Computed values

At the DFT-r2SCAN level, S on O's site in rutile SnO2 (P42/mnm) (charge 0) (remark: such values missed their lab check) shows an initial-state O 1s core-level binding-energy shift relative to the perfect crystal, averaged over 2 atoms 2.8 Å from the defect center (3rd highest value among 3 site types at that distance) of -0.17 eV, a mean initial-state O 1s binding energy shift from the pristine crystal for 2 atoms at 2.8 Å from the defect centre, 2nd highest in value of 3 inequivalent sets there of -0.12 eV, an initial-state O 1s BE shift vs. pristine bulk (one atom at 2.8 Å from the defect center, highest-valued of 3 distinct environments there) of -0.02 eV, an initial-state O 1s core-level binding energy shift relative to the pristine crystal, averaged over 2 atoms at 3.1 Å from the defect center (lower value of 2 inequivalent site types at that distance) of 0.02 eV, an initial-state O 1s core-level binding energy shift relative to the pristine crystal for an atom 3.1 Å from the defect center (higher value of 2 inequivalent site types at that distance) of 0.08 eV and a mean initial-state O 1s binding energy shift of 2 atoms at 3.2 Å from the defect centre, relative to the pristine crystal of -0.08 eV.